Simulation summary

Compound	Method	Remark	Result
the reaction cyclo[C(CHCH2)CH(O)CHCHCHCH]* → cyclo[C(CHCH)CH(O)CHCHCHCH]* + H* on Ru(10-15)	r²SCAN+rVV10//rev-vdW-DF2	the same calculation in rev-vdW-DF2 missed its lab check	forward barrier E_a,fwd, referenced to the adsorbed reactant 0.83 eV
decomposition of surface-bound CHCCHCHCCH to surface-bound CHCCHCHCC and hydrogen adatom on Mo(111)	r²SCAN+rVV10//rev-vdW-DF2	the same calculation in rev-vdW-DF2 missed its lab check	forward barrier E_a,fwd, referenced to the adsorbed reactant 0.57 eV; transition-state energy relative to the gas-phase reactant -7.32 eV